First-principles data

| Compound | Case | Method | Remark | Result |
|---|---|---|---|---|
| the reaction HI* → H* + I* on Rh(111) precovered with 9.9 CO per nm² | 1.01 nm² cell | harmonic transition-state theory on rev-vdW-DF2 | this method missed its lab check on clean surfaces' barriers | 300 °C reverse rate constant per site at unit coverages, log10(k/s⁻¹) -0.1 |
| reaction Ru(C6H6)(chd)* → Ru(C6H6)* + chd* on Al/Ru-terminated RuAl(110) | chd: 1,3-cyclohexadiene | harmonic transition-state theory on RPBE//rev-vdW-DF2 | the path may rise further; only an estimate, as no saddle converged | 300 °C reverse rate constant per site at unit coverages, log10(k/s⁻¹) -19.6; log10 of the fraction of gas-phase collisions with the surface that lead to reaction at 300 °C -23.9 |
| surface reaction SiH3Cl* → SiH3* + Cl* over CoSi(100) (Co/Si termination) at a Me-amd coverage of 3.2 per nm² | 1.56 nm² cell, Me-amd: N,N'-dimethylacetamidinate | harmonic transition-state theory on optB88-vdW//rev-vdW-DF2 | the same calculation in rev-vdW-DF2 missed its lab check on clean surfaces' barriers; the layer rearranges into a lower form than its reference; the layer has a lower arrangement that the search missed | 300 °C reverse rate constant per site at unit coverages, log10(k/s⁻¹) 0.2 |
| the reaction H2* → 2 H* on Ir(211) precovered with 2.2 (Cp) per nm² | 1.82 nm² cell | harmonic transition-state theory on rev-vdW-DF2 | this method missed its lab check on clean surfaces' barriers; the saddle is mainly another motion than the bond's breaking | 300 °C reverse rate constant per site at unit coverages, log10(k/s⁻¹) 3.4 |
| dissociation of adsorbed CH3CH(CH2)NC(CH3)NCH(CH3)CH3 into adsorbed CH3CH(CH2)NC(CH2)NCH(CH3)CH3 and H on Ni/Si-terminated NiSi(010) (b < a < c setting) | - | harmonic transition-state theory on r2SCAN+rVV10//rev-vdW-DF2 | the same calculation in rev-vdW-DF2 missed its lab check on barriers; the surface itself rearranges | 300 °C reverse rate constant per site at unit coverages, log10(k/s⁻¹) 3.7 |
| reaction Ni(CH2CHCH2)(Cp)* → Ni(cyclo[CCHCHCHCH])(CH2CHCH2)* + H* on Al/Ni-terminated NiAl(110) precovered with 0.6 Ni(Cp) per nm² | slab area 1.64 × 10⁻¹⁴ cm² per cell | harmonic transition-state theory on rev-vdW-DF2 | this method missed its lab check on clean surfaces' barriers; an adsorbate's ring lies on the surface, and has nearly left its metal; DFT didn't follow the whole path | 300 °C reverse rate constant per site at unit coverages, log10(k/s⁻¹) -1.1 |
| the reaction Ti(CH3CH(CH2)CH3)CpCl2* → TiCpCl2* + CH3CH(CH2)CH3* on Al-terminated γ-TiAl(110) | - | harmonic transition-state theory on RPBE//rev-vdW-DF2 | may include the slab's own magnetism; a lower path, on which other bonds change too, may exist | 300 °C reverse rate constant per site at unit coverages, log10(k/s⁻¹) -1.6 |
| decomposition HCOOH* → HCO* + OH* at 2.4 (Cp) nm⁻² precoverage on Mo(321) | slab area 1.67 × 10⁻¹⁴ cm² per cell | harmonic transition-state theory on optB88-vdW//rev-vdW-DF2 | the same calculation in rev-vdW-DF2 missed its lab check on clean surfaces' barriers; the layer rearranges into a lower form than its reference; the layer has a lower arrangement that the search missed | 300 °C reverse rate constant per site at unit coverages, log10(k/s⁻¹) -2.2 |
| *CH3CH2OH → *CH3CHOH + *H on CH2CHCH2*-precovered Ru(0001), 2.9 CH2CHCH2* nm⁻² | slab area 1.02 × 10⁻¹⁴ cm² per cell | harmonic transition-state theory on RPBE//rev-vdW-DF2 | - | 300 °C reverse rate constant per site at unit coverages, log10(k/s⁻¹) 6.3 |
| reaction SiH3CH3* → CH3* + SiH3* on Si-terminated PtSi(011) (axes b < a < c) precovered with 15.8 Si per nm² | slab area 1.58 × 10⁻¹⁴ cm² per cell | harmonic transition-state theory on r2SCAN+rVV10//rev-vdW-DF2 | the same calculation in rev-vdW-DF2 missed its lab check on clean surfaces' barriers; the surface itself rearranges; the layer rearranges into a lower form than its reference; the search may have missed a lower arrangement of the layer | 300 °C reverse rate constant per site at unit coverages, log10(k/s⁻¹) -15.0 |
| cyclo[CH(SiI2)CHCHCHCH]_ads → cyclo[CH(SiI)CHCHCHCH]_ads + I_ads at the Co/Si-terminated CoSi2(110) surface | - | harmonic transition-state theory on rev-vdW-DF2 | this method missed its lab check on barriers; no saddle, as the path falls straight to the products | 300 °C reverse rate constant per site at unit coverages, log10(k/s⁻¹) 11.5 |
| the reaction Mo(PF3)* → Mo* + PF3* on Mo/Si-terminated tetragonal MoSi2(110) | - | harmonic transition-state theory on RPBE//rev-vdW-DF2 | the saddle has no imaginary mode on a rigid slab | 300 °C reverse rate constant per site at unit coverages, log10(k/s⁻¹) 11.8 |
| reaction SiH3CH3* → CH3* + SiH3* on Ru/Si-terminated CsCl-type RuSi(110) precovered with 3.1 PF3 per nm² | slab area 0.97 × 10⁻¹⁴ cm² per cell | harmonic transition-state theory on r2SCAN+rVV10//rev-vdW-DF2 | the same calculation in rev-vdW-DF2 missed its lab check on clean surfaces' barriers; the surface itself rearranges | 300 °C reverse rate constant per site at unit coverages, log10(k/s⁻¹) 7.6; log₁₀ of the reaction probability per gas-surface collision at 300 °C, without blocking by the layer -1.9 |
| the reaction Si3H8* + F* → SiH3SiH2SiH2* + HF* on Si/Ti-terminated Ti5Si3(0001) | - | harmonic transition-state theory on rev-vdW-DF2 | this method missed its lab check on barriers; the program warned about an electronic state; an adsorbate has partly split; a much lower path may exist; only an estimate, as no saddle converged | 300 °C reverse rate constant per site at unit coverages, log10(k/s⁻¹) 6.3 |
| reaction Pt(CH3)3(Cp)* → Pt(CH3)2(Cp)* + CH3* on Pt(111) | - | harmonic transition-state theory on RPBE//rev-vdW-DF2 | an adsorbate's ring lies on the surface, and has nearly left its metal | 300 °C reverse rate constant per site at unit coverages, log10(k/s⁻¹) -9.5 |
| surface reaction SiH3Cl* → SiH3* + Cl* on silicon-terminated NiSi2(111) precovered with 1.7 PF3/nm² | slab area 1.15 × 10⁻¹⁴ cm² per cell | harmonic transition-state theory on rev-vdW-DF2 | this method missed its lab check on clean surfaces' barriers; an adsorbed state may be short-lived; only an estimate, as no saddle converged | 300 °C reverse rate constant per site at unit coverages, log10(k/s⁻¹) -1.1 |